DFT results

Q: What does r²SCAN+D4+SOC give for delafossite CuInO2 (R-3m) (+1.2% shear strain between [0001] and [1-100])?
A: The calculated smallest direct gap is 1.173 eV.

Task: estimate the r²SCAN+rVV10 result for HgGaCl (P3m1).
Answer: calculated smallest direct gap 1.646 eV

Task: estimate the LDA (VWN) result for YPb2SbO6 (C2/m).
Answer: calculated smallest direct gap 2.346 eV

Task: estimate the GW (G0W0 from PBE) result for In2O3 (Pbcn) (+1.5% uniaxial strain along [010]).
Answer: calculated smallest direct gap 1.780 eV
When unstrained In2O3 (Ia-3) is measured, the band gap is 2.6 eV.

Q: What does SG4 give for rutile GeO2 (P42/mnm) (+2% uniaxial strain along [001])?
A: The calculated smallest direct gap is 1.408 eV.
Experimentally, unstrained GeO2 (rutile, P42/mnm) has a band gap of 4.68 eV.

Q: What does HISS give for In2Ga3BAs6 (Pmm2)?
A: The calculated smallest direct gap is 1.043 eV.

Task: estimate the DFT-r2SCAN result for Mg3CdSSeTe2 (Cm).
Answer: calculated smallest direct gap 2.064 eV

Task: estimate the r²SCAN+D3(BJ) result for AgCuIn2Te4 (I-42m) ((001) biaxial strain, ε = +1%).
Answer: calculated smallest direct gap 0.232 eV

Task: estimate the DFT-HSE06 result for rhombohedral LaCuO3 ((10-10) biaxial strain, ε = -0.5%) (remark: doubtful).
Answer: calculated smallest direct gap 0.617 eV

Q: What does HSEsol give for calcium metaniobate (CaNb2O6) (C2/m) ((001) biaxial strain, ε = +1%)?
A: The calculated smallest direct gap is 5.289 eV, the energy relative to the unstrained cell is 1.982 meV/atom and the mean in-plane stress, positive in tension is 2.352 GPa.

Q: What does HSE12 give for PdS2Cl6 (P-1) (at p = 4 GPa)?
A: The calculated smallest direct gap is 3.179 eV.

Task: estimate the rVV10 result for SbN9 (R-3).
Answer: calculated smallest direct gap 2.660 eV